hybrid DFT (HSE06) gives an As dangling bond (backed by one As, one Ga and one In) with added SH near the interface of Al2O3 on As-terminated In0.5Ga0.5As(001) (0.9 Å into the In0.5Ga0.5As from interface 1, the upper As-terminated (001) face of In0.5Ga0.5As against Al2O3) (remark: one site in one model; the passivant doesn't stay bonded at the defect; the defect moves or rebonds away from this site; this method missed its lab check) an isotropic HFCC (75As) of the atom with the largest spin population, charge state -1 of 217.7 MHz. hybrid DFT (HSE06) predicts that an H interstitial near the interface of fully strained Al0.25Ga0.75As on GaAs(001) (5.7 Å into the GaAs from interface 1, bonded to 1 As + 1 Ga at charge +1, bonded to 1 Ga at charge -1) (remark: one site in one model; this method missed its lab check) has an isotropic HFCC (75As) of the atom with the largest spin population, charge state 0 of 305.1 MHz.